## Ru(0001) with a (2×2) overlayer of 0.25 ML O in hcp hollow sites, reaction HfCp(NMe2)3 → C11H22HfN3* + H* (by C-H scission, on the surface's metal atoms; HfCp(NMe2)3 = (cyclopentadienyl)tris(dimethylamido)hafnium), 10 Pa gas pressure, 1.01 nm² cell
transition-state theory on rev-vdW-DF2//r2SCAN+rVV10 results
remark: this method missed its lab check on sticking probabilities; crowded by its periodic images; the adsorbed molecule has a nearly broken bond; with estimated vibrations
Arrhenius activation energy of the surface reaction starting from the adsorbed state at 250 °C: 0.25 eV
log10 k_fwd (k_fwd in s⁻¹, adsorbed reactant) at 250 °C: 12.3

## clean TiN(100) surface, reaction [C3H5O]* + Ru(tmm)(CO)3 → [C3H5O]Ru(tmm)(CO)2* + CO (Ru(tmm)(CO)3 = tricarbonyl(trimethylenemethane)ruthenium) at a full inhibitor layer of acetone (bound by acetone → C3H5O* + ½ H2; 3.4 per nm²), less one molecule per cell,, 10 Pa gas pressure, 1.78 nm² cell
transition-state theory on rev-vdW-DF2//r2SCAN+rVV10 results
remark: not checked against measurements; with estimated vibrations
Arrhenius activation energy of the surface reaction starting from the adsorbed state at 250 °C: 1.47 eV
log10 k_fwd (k_fwd in s⁻¹, adsorbed reactant) at 250 °C: -1.1
base-10 logarithm of the reverse rate coefficient in s⁻¹ at 250 °C: 8.8
lg of the reactive collision probability at the surface at 250 °C: -14.2

## α-cristobalite SiO2(101) surface with 4.9 Si-H groups per nm², reaction Si-H* + RuCp2 → Si-Ru(C5H5)* + CpH (RuCp2 = bis(cyclopentadienyl)ruthenium), 10 Pa gas pressure, 1.63 nm² cell
transition-state theory on r2SCAN+rVV10 results
remark: this method missed its lab check on sticking probabilities
Arrhenius activation energy of the surface reaction starting from the adsorbed state at 250 °C: 2.38 eV
log10 of the prefactor of the reaction from the adsorbed state in s⁻¹ at 250 °C: 13.5
log10 k_fwd (k_fwd in s⁻¹, adsorbed reactant) at 250 °C: -9.4
base-10 logarithm of the reverse rate coefficient in s⁻¹ at 250 °C: 11.4
lg of the reactive collision probability at the surface at 250 °C: -22.9

## clean (110) facet of W, reaction Hf(MeCp)2Me2 → C14H19Hf* + H* (by C-H scission; Hf(MeCp)2Me2 = dimethylbis(methylcyclopentadienyl)hafnium) at a full inhibitor layer of acetylacetone (enol) (bound by Hacac → C5H7O2* + ½ H2; 2.7 per nm²), 10 Pa gas pressure, 1.48 nm² cell
transition-state theory on optB88-vdW//r2SCAN+rVV10 results
remark: not checked against measurements; with estimated vibrations
Arrhenius activation energy of the surface reaction starting from the adsorbed state at 250 °C: 1.81 eV
log10 k_fwd (k_fwd in s⁻¹, adsorbed reactant) at 250 °C: -6.1
lg of the reactive collision probability at the surface at 250 °C: -17.4

## clean (111) facet of Cu, reaction [C6H6N]* + Ru(acac)2(CO)2 → acac* + [C6H6N]Ru(acac)(CO)2 (Ru(acac)2(CO)2 = bis(acetylacetonato)dicarbonylruthenium) at a full inhibitor layer of aniline (bound by aniline → C6H6N* + ½ H2; 5.4 per nm²), less one molecule per cell,, 10 Pa gas pressure, 1.48 nm² cell
transition-state theory on optB88-vdW//r2SCAN+rVV10 results
remark: not checked against measurements; a surface atom is drawn up, over an unknown barrier; an inhibitor lifts off the surface, over an unknown barrier; from a constrained structure, not a true saddle; with estimated vibrations
Arrhenius activation energy of the surface reaction starting from the adsorbed state at 250 °C: 2.74 eV
log10 k_fwd (k_fwd in s⁻¹, adsorbed reactant) at 250 °C: -13.5
lg of the reactive collision probability at the surface at 250 °C: -25.8

## amorphous HfO2 with 6.7 OH per 100 Å² of surface, reaction O-H* + ZrCl4 → O-ZrCl3* + HCl at a full inhibitor layer of butanethiol (bound by BuSH + OH* → C4H9S* + H2O; 3.3 per nm²), 10 Pa gas pressure, 1.19 nm² cell
transition-state theory on optB88-vdW//r2SCAN+rVV10 results
remark: not checked against measurements; from a constrained structure, not a true saddle; one patch of a glass that a learned potential made; with estimated vibrations
Arrhenius activation energy of the surface reaction starting from the adsorbed state at 250 °C: 0.79 eV
log10 k_fwd (k_fwd in s⁻¹, adsorbed reactant) at 250 °C: 5.5
lg of the reactive collision probability at the surface at 250 °C: 0.0

## bare Mo(110), reaction CoCp2 → C10H9Co* + H* (by C-H scission; CoCp2 = bis(cyclopentadienyl)cobalt), 1.12 nm² cell, gas at 10 Pa
transition-state theory on r2SCAN+rVV10 results
remark: this method missed its lab check on sticking probabilities; crowded by its periodic images; the adsorbed molecule has a nearly broken bond
Arrhenius activation energy of the surface reaction starting from the adsorbed state at 250 °C: 0.40 eV
log10 of the prefactor of the reaction from the adsorbed state in s⁻¹ at 250 °C: 13.2
log10 k_fwd (k_fwd in s⁻¹, adsorbed reactant) at 250 °C: 9.3